Computed values

With HSE12, we obtain for the (110) surface plane of WIr2In in P4/mmm, tetragonal (16.1 Å thin film) an electronic density of states near the Fermi level (within about 0.2 eV) of 0.343 states/eV per atom. Calculations on Cu2SnTe3 in Imm2, orthorhombic with WC yield an electronic density of states near the Fermi level (within about 0.2 eV) of 0.154 states/eV per atom. Calculations on the (110) surface of Sc2NiIn in P4/mmm (11.2 Å film) with MS0 yield an electronic density of states near the Fermi level (within about 0.2 eV) of 0.707 states/eV per atom. With DFT-LDA, we obtain for the (110) surface plane of La2H5 in I41/amd, tetragonal (7.8 Å thin film) an electronic density of states near the Fermi level (within about 0.2 eV) of 0.285 states/eV per atom. With HSE, we obtain for the (10-10) surface plane of HfZr2Ru3 in P-3m1, trigonal (11.8 Å thin film) an electronic density of states near the Fermi level (within about 0.2 eV) of 0.286 states/eV per atom. Calculations on LaAu2GaSi in P4/nmm, tetragonal with HSE yield an electronic density of states near the Fermi level (within about 0.2 eV) of 0.295 states/eV per atom. With r2SCAN+D3(BJ), we obtain for the (100) surface plane of MgAg2Cu in I4/mmm, tetragonal (10.0 Å thin film) an electronic density of states near the Fermi level (within about 0.2 eV) of 0.326 states/eV per atom. Calculations on YAu2Ga2 in P4/nmm, tetragonal with HISS yield an electronic density of states near the Fermi level (within about 0.2 eV) of 0.367 states/eV per atom.